- Tm2PdPtBi2 [P-4m2, tetragonal]: HSE06 hybrid DFT (remark: doubtful: the average over energy may be far from the value at the Fermi level itself, and can even change the other way) average DOS within approximately ±0.2 eV of the Fermi level 0.102 states/eV per atom